DFT results

| Crystal | Symmetry | System | Theory | Change of ¹¹³Cd's shielding with volume [ppm per %] | Largest ¹¹³Cd shielding span [ppm] |
|---|---|---|---|---|---|
| K2CdGeS4 | C2 | element: Cd | r2SCAN-L | 9.86 | 129 |